{"formula": "LuGe2TaO6", "sg": "Fm-3m", "xc": "MACE-MPA-0 (machine-learned potential)", "remark": "without LO-TO splitting", "top optical phonon [cm⁻¹]": 872}
{"formula": "ordered HfGe0.5Si0.5O4", "sg": "I-4", "xc": "MACE-MPA-0 (machine-learned potential)", "elastic constant C44 [GPa]": 76.60, "Poisson's ratio (Hill average)": 0.311, "longitudinal speed of sound in a polycrystal [km/s]": 6.670, "transverse speed of sound in a polycrystal [km/s]": 3.494, "elastic Debye temperature [K]": 535.6}